Simulation summary

formula; symmetry; system; expt.; theory; remark; result
hexagonal Lu3O; #182; -; -; r²SCAN; -; min. optical phonon freq. at Γ (imag. as negative) 78.74 1/cm
cubic YB6; #221; +3% uniaxial strain along [111], other dimensions held; -; r²SCAN; -; "DOS near EF (about ±0.2 eV) 0.120 states/eV per atom; strain-induced change in total energy 5.874 meV atom⁻¹; tension-positive uniaxial stress 6.402 GPa"
Nb2SSeTe2; P3m1; -; -; rev-vdW-DF2; -; ΔEf -0.71 eV per atom
trigonal InB2P2Sb; #156; -; -; PBEsol; -; K0 90 GPa
Rb3AgNa2Li2Te4; Fmm2; -; -; B3LYP; -; calculated Eg 2.08 eV
CaF2; Fm-3m; +3% biaxial strain in the (110) plane; unstrained CaF2 (Fm-3m): band gap 11.8 eV; HSE03; -; calculated Eg 8.80 eV
orthorhombic MnNi5; #65; -; -; SevenNet-l3i5 (machine-learned potential); -; ΔEf -0.06 eV per atom
trigonal Ba3ScMn2O9; #164; -; -; r²SCAN; -; "lattice parameter a 5.632 angstrom; c 6.913 angstrom; D_calc 6.215 g/cm^3; average nearest-neighbour interatomic distance 2.097 angstrom"
tetragonal Ca2IrZnC; #123; at 5 GPa; -; SCAN; -; DOS near EF (about ±0.2 eV) 0.424 states/eV per atom
monoclinic RbCrS2; #15; on the lattice of RbCrSe2; -; HSE06; doubtful: it relaxed to a cell whose proportions differ from the given one's by over 8%; largest local magnetic moment (spin contribution) 2.906 μB
Al6GaP4As3; R3m; -; -; PET-OMAD-S (machine-learned potential); -; "c44 34.99 GPa; isotropic Poisson ratio (VRH) 0.276; empirically estimated Vickers hardness 6.032 GPa; longitudinal wave velocity of the polycrystalline aggregate 6.343 km/s; transverse elastic wave velocity in the polycrystal 3.527 km/s; elastic Debye temperature θD 421.0 K"
Cu4Zn2SiGeS8; Amm2; -; -; PBEsol; -; V/N 18.0 Å^3/atom